First-principles data

baddeleyite-type HfO2 (001), d_slab = 10.6 Å; r2SCAN meta-GGA; IP 7.48 eV
PbFCl-type SrFCl (100), d_slab = 4.2 Å; DFT (PBE); IP 7.75 eV
CuPt-ordered In0.5Al0.5P (11-20) in R3m, #160, d_slab = 8.1 Å; DFT (PBE); IP 5.54 eV
Bi2Te3 in R-3m, #166, two-dimensional structure, layer number N = 1; HSE06 hybrid DFT; IP 5.74 eV; vs observed: Bi2Te3 (R-3m): ionisation energy = 5.3 eV (photoemission threshold)
ordered Si0.5Ge0.25Sn0.25 (11-20) in R3m, #160, film thickness: 6.2 Å, termination: H; DFT (PBEsol); IP 4.76 eV
MoSSe in Pm, #6, two-dimensional structure, layer number N = 1; PBE+D3(BJ) (remark: doubtful); IP 6.01 eV
B2NP (11-20) in R3m, #160, d_slab = 8.7 Å; DFT-LDA; IP 5.02 eV
ordered PtSe0.25S1.75 in P3m1, #156, two-dimensional structure, layer number N = 1; DFT-LDA (remark: doubtful); IP 6.51 eV
Zn3SO2 in Cmc21, (110) surface, 15.3 Å film; DFT (PBEsol); IP 6.39 eV
InTe (101) in I4/mcm, #140, d_slab = 5.4 Å; DFT (PBE); IP 4.63 eV
GeTiO3, Sb(Ge) in a sheet, 25% Sb doping; DFT (PBEsol) (remark: doubtful); IP 3.44 eV
MgHf2N3I in P4/mmm, (110) surface, 4.5 Å film; DFT (PBE); IP 4.84 eV
Al3P2As (100) in I-4m2, #119, d_slab = 9.9 Å; r²SCAN+D3(BJ); IP 5.80 eV
AlN (10-10), d_slab = 10.8 Å; rVV10; IP 5.79 eV; vs observed: AlN (P63mc): ionisation energy = 9.5 eV (air-exposed epitaxial film, unchanged after sputter and anneal, synchrotron ARUPS)
SnSi3 in R3m, (11-20) surface, 12.2 Å film, hydrogen-capped; r2SCAN meta-GGA; IP 4.68 eV
PtS2 in P-3m1, sheet, 3 layers; DFT-LDA; IP 5.61 eV
HfZrO4 in I41/a, (110) surface, 5.4 Å film; DFT (PBEsol); IP 5.31 eV
ordered CdSe0.5Te0.5 (100) in Pmn21, #31, d_slab = 4.4 Å; DFT (PBEsol); IP 5.72 eV
MgCdTe2 in R3m, (11-20) surface, 4.6 Å film; HSE06 hybrid DFT; IP 6.15 eV
HInO2 (100) in Pmn21, #31, d_slab = 16.7 Å; r²SCAN+rVV10; IP 6.65 eV
ordered Ga0.5Al0.5N (110) in P4/mmm, #123, d_slab = 4.1 Å; r²SCAN+SOC; IP 4.50 eV
ordered Zr0.5Ti0.5Se2, two-dimensional structure; r2SCAN meta-GGA; IP 5.55 eV
BaBiO2Cl in Cmcm, (100) surface, 11.6 Å film; DFT (PBE); IP 5.86 eV
brookite TiO2 (010) in Pbca, #61, d_slab = 4.6 Å; PBEsol+U; IP 7.98 eV; vs observed: TiO2 (anatase, I41/amd): ionisation energy = 7.3 eV (valence band maximum relative to vacuum)
tetragonal rutile VO2 (001), d_slab = 5.6 Å; PBE+U; IP 6.10 eV
In3Ga2As5 in Cm, (11-20) surface, 8.4 Å film; WC; IP 4.93 eV
Ga2AlAs3 (010) in Imm2, #44, d_slab = 12.1 Å; PBE+rVV10L; IP 5.10 eV
thortveitite-type Cd2V2O7 (110), d_slab = 5.5 Å; r2SCAN meta-GGA; IP 7.62 eV
AlVC2 in P63mc, (10-10) surface, 14.3 Å film; DFT (PBEsol); IP 5.18 eV
LiGaO2 (001) in I41/amd, #141, d_slab = 10.7 Å; DFT-LDA; IP 5.91 eV
ordered Hf0.5Ti0.5O2 (010) in P21/m, #11, d_slab = 7.3 Å; HSEsol (remark: doubtful: the cells may differ in a second way, such as a distortion that only some of them made, so their differences needn't come from the stated change); IP 8.52 eV
ordered Mg0.75Zn0.25S (11-20) in R-3m, #166, d_slab = 9.1 Å; PBEsol+D3; IP 4.85 eV